DFT results

Hf4AlC3 [P63/mmc]; PET-OMAD-S (machine-learned potential); elastic constant C44 114.7 GPa; Poisson's ratio (Voigt–Reuss–Hill average) 0.217; aggregate compressional wave velocity V_P 5.232 km s⁻¹; v_t (polycrystal) 3.144 km s⁻¹; Debye temperature (elastic) 426.1 K